Ag6Al6Ca in C2/m, cadmium at the silver position (site 3 of 3), substituted fraction x = 1/12 by DFT-LDA (remark: doubtful: it includes the strain energy of another functional's geometry) → substitution energy 0.59 eV